TiAs (space group P6₃/mmc), uniaxial strain ∥ [112̄0]: +4.5%
functional: SevenNet-l3i5 (machine-learned potential)
energy relative to the unstrained cell: 8.634 meV/atom
uniaxial stress, positive in tension: 3.598 GPa

Li₃N (space group Pm3̄m), [001] axis strained by +2%, remaining dimensions unchanged
functional: vdW-DF-cx
energy relative to the unstrained cell: 1.822 meV/atom
uniaxial stress, positive in tension: 1.943 GPa

Ga₃B₄P₇ (space group I4̄m2), (100) plane strained biaxially by -3%
functional: r2SCAN
energy relative to the unstrained cell: 27.13 meV/atom
mean in-plane stress, positive in tension: -9.924 GPa

B₂NP (space group P4̄m2), ε_biax = +2% in the (001) plane, all other strains zero
functional: PBEsol
energy relative to the unstrained cell: 11.16 meV/atom
mean in-plane stress, positive in tension: 10.23 GPa

cooperite (PtS), uniaxial strain ∥ [100]: -1%
functional: GFN1-xTB (tight binding)
energy relative to the unstrained cell: 0.365 meV/atom
uniaxial stress, positive in tension: -0.604 GPa

SnPbGe₃Si₃ (space group Pm), (001) plane strained biaxially by -0.8%
functional: GFN1-xTB (tight binding)
energy relative to the unstrained cell: 0.994 meV/atom
mean in-plane stress, positive in tension: -0.741 GPa

Cd₂HgZn₃S₆ (space group P3m1), (101̄0) plane strained biaxially by -1%
functional: Stillinger-Weber (force field)
energy relative to the unstrained cell: 2.036 meV/atom
mean in-plane stress, positive in tension: -1.486 GPa

In₂Ga₂PSb₃ (space group P3m1), uniaxial strain ∥ [0001]: -1.6%
functional: r2SCAN+rVV10
energy relative to the unstrained cell: 2.509 meV/atom
uniaxial stress, positive in tension: -1.717 GPa

Heusler MnPd₂In, (001) plane strained biaxially by +0.75%
functional: MACE-MPA-0 (machine-learned potential)
energy relative to the unstrained cell: -0.060 meV/atom
mean in-plane stress, positive in tension: -0.043 GPa

Cd5S3Te2 (space group I-4m2), -2.25% uniaxial strain along [001]
functional: optB88-vdW
energy relative to the unstrained cell: 0.917 meV/atom
uniaxial stress, positive in tension: -0.413 GPa

3R-MoSe₂, (0001) plane strained biaxially by -1.2%
functional: GFN1-xTB (tight binding)
remark: doubtful: it relaxed to a cell whose proportions differ from the given one's by over 8%
energy relative to the unstrained cell: 2.812 meV/atom
mean in-plane stress, positive in tension: -1.923 GPa

Cs2MgH4 (space group I4/mmm), +0.8% uniaxial strain along [100]
functional: SevenNet-l3i5+D3(BJ) (machine-learned potential)
energy relative to the unstrained cell: 0.151 meV/atom
uniaxial stress, positive in tension: 0.318 GPa

LaIBr₂ (space group Cmc2₁), uniaxial strain ∥ [100]: +1%
functional: r2SCAN+D3(BJ)
energy relative to the unstrained cell: 0.509 meV/atom
uniaxial stress, positive in tension: 0.469 GPa

Cd₂Hg₂ZnSe₅ (space group Cm), (001) plane strained biaxially by +0.75%
functional: PBEsol
energy relative to the unstrained cell: 0.572 meV/atom
mean in-plane stress, positive in tension: 0.449 GPa

Al5C3N (space group P63mc), +0.5% uniaxial strain along [11-20]
functional: LDA
energy relative to the unstrained cell: 0.243 meV/atom
uniaxial stress, positive in tension: 1.472 GPa

Ba₃As₂P₄N₈O₆ (space group P1̄), uniaxial strain ∥ [001]: +2.4%
functional: r2SCAN
energy relative to the unstrained cell: 3.864 meV/atom
uniaxial stress, positive in tension: 3.728 GPa